According to r2SCAN+rVV10//rev-vdW-DF2, the elementary step Pt(cod)(ads) + O(ads) → Pt(cyclo[CH₂CH₂CHCHCH₂CHCHCH])(ads) + OH(ads) on Pt(111) (cod: 1,5-cyclooctadiene) (remark: the same calculation in rev-vdW-DF2 missed its lab check) has an activation energy relative to the separately adsorbed reactants of 1.39 eV.
According to RPBE//rev-vdW-DF2, the reaction Ir(MeCp)(chd)* + O* → Ir(MeCp)* + cyclo[CH(O)CHCH2CH2CHCH]* on Ir(111) precovered with 5.0 O per nm² (1.61 nm² cell, chd: 1,3-cyclohexadiene) (remark: the path may rise further; only an estimate, as no saddle converged) has an activation energy relative to the separately adsorbed reactants of 0.29 eV.
At the r2SCAN+rVV10//rev-vdW-DF2 level, the elementary step NiCl₂(ads) + H(ads) → NiCl(ads) + HCl(ads) on the Al-terminated (101̄1) surface of Ni₂Al₃ (remark: the same calculation in rev-vdW-DF2 missed its lab check; the saddle is only one stage's, and another may be higher; DFT didn't follow the whole path) shows an activation energy relative to the separately adsorbed reactants of 2.30 eV.
According to r2SCAN+rVV10//rev-vdW-DF2, the surface reaction RuF₅(ads) + B(ads) → RuF₄(ads) + BF(ads) on Ru(0001) bearing 23.6 preadsorbed B per nm² (in-plane cell area 1.02 nm²) (remark: the same calculation in rev-vdW-DF2 missed its lab check on clean surfaces' barriers; the surface itself rearranges; the layer rearranges into a higher form than its reference, and a lower one may exist; an adsorbed state may be short-lived; it may split as it lands; the layer has a lower arrangement that the search missed; the search may have missed a lower arrangement of the layer; only an estimate, as no saddle converged; the top lies below the separated reactants or products) has an activation energy relative to the separately adsorbed reactants of -0.17 eV.
At the r2SCAN+rVV10//rev-vdW-DF2 level, the reaction Rh(C2H4)2(Cp)* + H* → Rh(C2H4)2* + CpH* on Rh(111) precovered with 12.7 H per nm² (1.57 nm² cell) (remark: the same calculation in rev-vdW-DF2 missed its lab check on clean surfaces' barriers; the barrier may be too high, as the path starts above the reactants' lowest state; the energy of spin polarization is rev-vdW-DF2's; only an estimate, as no saddle converged; the slab's lower magnetic state isn't used) shows an activation energy relative to the separately adsorbed reactants of 2.23 eV.
According to optB88-vdW//rev-vdW-DF2, the reaction CH3OH* + O* → CH3O* + OH* on Mo(110) precovered with 10.7 O per nm² (1.12 nm² cell) (remark: the same calculation in rev-vdW-DF2 missed its lab check on clean surfaces' barriers; the layer has a lower arrangement that the search missed; the layer rearranges into a higher form than its reference, and a lower one may exist) has an activation energy relative to the separately adsorbed reactants of 0.62 eV and a TS energy shift, covered minus clean surface, gas-referenced of 0.75 eV.
At the RPBE//rev-vdW-DF2 level, the reaction Al(N(CH3)2)3* + ZrCp2Cl2* → Al(N(CH3)2)3Cl* + ZrCp2Cl* on Al-terminated D023-ZrAl3(110) shows an activation energy relative to the separately adsorbed reactants of 1.75 eV.
According to rev-vdW-DF2, the reaction Cu(iPr-amd)* + H* → Cu* + HiPr-amd* on Al-terminated θ-CuAl2(001) precovered with 16.4 H per nm² (1.83 nm² cell, HiPr-amd: N,N'-diisopropylacetamidine, iPr-amd: N,N'-diisopropylacetamidinate) (remark: this method missed its lab check on clean surfaces' barriers; the surface itself rearranges; the layer rearranges into a higher form than its reference, and a lower one may exist; the barrier may be too high, as the path starts above the reactants' lowest state; may include a further rebuilding of the surface; the barrier may be too low, as DFT didn't follow the whole path) has an activation energy relative to the separately adsorbed reactants of 2.27 eV.
At the r2SCAN+rVV10//rev-vdW-DF2 level, the reaction Ti(CH3)2Cp2* + H* → Ti(CH3)Cp2* + CH4* on Si/Ti-terminated C54-TiSi2(131) (axes a < b < c) (remark: the same calculation in rev-vdW-DF2 missed its lab check; only an estimate, as no saddle converged) shows an activation energy relative to the separately adsorbed reactants of 0.92 eV.
At the rev-vdW-DF2 level, the Langmuir–Hinshelwood step H* + Ru(CH₃CH(CH₂)CH₃)Cl(CO)₃* → CH₃CH(CH₃)CH₃* + RuCl(CO)₃* on RuAl(110) (Al/Ru-terminated) (remark: this method missed its lab check; a ligand is bound by another atom than usual; a much lower path may exist) shows an activation energy relative to the separately adsorbed reactants of 1.65 eV.
According to r2SCAN+rVV10//rev-vdW-DF2, the conversion of HfF₂* and H* to HfF* and HF* on the Si-terminated (210) facet of HfSi (unit cell with b < c < a) (remark: the same calculation in rev-vdW-DF2 missed its lab check) has an activation energy relative to the separately adsorbed reactants of 2.82 eV.
At the RPBE//rev-vdW-DF2 level, the reaction PtF6* + H* → PtF5* + HF* on Si-terminated PtSi(011) (axes b < a < c) precovered with 2.5 H per nm² (1.58 nm² cell) (remark: it may split as it lands; a lower path, on which other bonds change too, may exist; the path may rise further; only an estimate, as no saddle converged; further bonds break past the saddle) shows an activation energy relative to the separately adsorbed reactants of 1.14 eV.